DFT results

Within a mean-field microkinetic model on RPBE//rev-vdW-DF2 (worse than guessing on published processes), thermal ALD of Mo on Mo(110) using CpMo(CO)2(η3-C3H5) followed by H2O2 (doses: 10 Pa for 2 s then 100 Pa for 10 s, with 5 s purges) (remark: this model missed its lab check; the precursor already loosens a ligand as it lands; the model has no sink for the precursor's carbon, so any that stays limits growth; saturation is unsure, as dense layers rebuild the surface; no growth of Mo, with solid Mo4O11 favoured; that may be false, as this functional puts deposition too far uphill) is found to have a net Mo growth per cycle (100 °C) of 0.00 atoms/nm² and a net Mo growth per cycle (200 °C) of 0.00 atoms/nm².